Q: What does CHGNet 0.3.0 (machine-learned potential) give for Ru3Mo in P4/mmm (using the W3Mo cell parameters)?
A: The Voigt–Reuss–Hill shear modulus is 14.35 GPa, the E_Hill is 41.96 GPa, the C11 is 218.3 GPa, the C12 is 154.1 GPa, the C13 is 185.3 GPa and the C33 is 192.9 GPa.